Calculations on Hf1 O6 Sn1 Zn2 [R3] (under biaxial strain of -0.8% in the (10-10) plane) with HSE06@PBE yield a calculated band gap of 4.33 eV.